compound & space group & functional & ΔH_mix relative to AgInS2 (Pmn21) and AgInSe2 (Pmn21) [meV atom⁻¹] \\
\hline
Ag1 In1 S1 Se1 & Pm & HISS & 4.679 \\